First-principles data

Task: estimate the hybrid DFT (HSE06) result for AgAl5S8 (P4332, #212).
Answer: formation energy -1.04 eV/atom

Q: What does DFT (r2SCAN) give for WMo2C3 (P63/mmc, #194)?
A: The formation energy is 0.02 eV/atom.

Q: What does DFT (r2SCAN) give for Sc6Se5 (C2/m)?
A: The formation energy is -1.61 eV/atom.

Task: estimate the hybrid DFT (HSE06) result for Sr2P2Se6 (P21/c, #14).
Answer: formation energy -1.09 eV/atom

Task: estimate the DFT (r2SCAN) result for La2Ni2Ir (Cmce, #64).
Answer: formation energy -0.49 eV/atom

Q: What does r2SCAN+rVV10 give for Pr8O7Br8 (P-4m2)?
A: The formation energy is -3.04 eV/atom.

Task: estimate the DFT (r2SCAN) result for NdThB2CN3 (R32, #155).
Answer: formation energy -1.22 eV/atom

Task: estimate the DFT (r2SCAN) result for Hf5BSb3 (P63/mcm).
Answer: formation energy -0.68 eV/atom